DFT results

Calculations on ordered HfTe1.25S0.75 (Cm) with HISS (remark: doubtful: it includes the strain energy of another functional's geometry) yield an energy of mixing ΔE_mix (reference states: HfS2 and HfTe2, both in space group P-3m1) of 23.37 meV per atom.